DFT results

A neutral Te-on-Sn antisite in a sheet of SnSb2Te4 (28-atom cell) was studied in optB88-vdW, where its work function Φ equals 4.63 eV. Within DFT-r2SCAN, a neutral missing Zr atom in a sheet of ordered Hf0.5Zr0.5Se2 (supercell size: 24 atoms) is found to have a work function Φ of 6.28 eV.